First-principles data

| Crystal | Space group | Theory | Remark | E_f [eV/atom] |
|---|---|---|---|---|
| Rb₆OTe₂ | No. 225 | N12 | - | -0.86 |
| IrCuAl₄ | No. 124 | HSE06 | - | -0.41 |
| ZrNbAs | No. 129 | PET-OMAD-S (machine-learned potential) | - | -0.87 |
| HfNb2WO10 | P4mm | mBEEF | doubtful: it includes the strain energy of another functional's geometry | -2.90 |
| tetragonal zircon bismuth vanadium tetraoxide | - | optB88-vdW | - | -2.20 |
| Ca2Al4SeS7 | Pm | GGA-PBEsol | - | -1.41 |
| CdGeAsSb | Cc | TM | doubtful: it includes the strain energy of another functional's geometry | 0.05 |
| MgBePH | No. 156 | GGA-PBEsol | - | -0.35 |
| Ba2Ga2O5 | Imma | MACE-MPA-0 (machine-learned potential) | - | -2.35 |
| Ta₃Mo₂ | No. 166 | HSE06 | - | -0.20 |
| TiNbMoSi₆ | No. 3 | optPBE-vdW | - | -0.41 |
| K2SCl4 | I4/mmm | SevenNet-l3i5 (machine-learned potential) | - | -1.20 |